Al₂CoIr₂FeTa₂ (space group P4̄m2, #115) / r2SCAN (remark: doubtful: it includes the strain energy of another functional's geometry) / enthalpy of formation: -0.66 eV per atom
WCu6Ti5 (space group Cmmm) / vdW-DF2 / density of electronic states g(E) within roughly 0.4 eV on either side of the Fermi level: 1.005 states/eV per atom
h-BN, -4.5% (0001) biaxial strain / GFN1-xTB (tight binding) / conduction-band effective mass: 0.69 m_e
RhMo (space group Pmma, #51) / AM05 / density of electronic states g(E) within roughly 0.4 eV on either side of the Fermi level: 0.704 states/eV per atom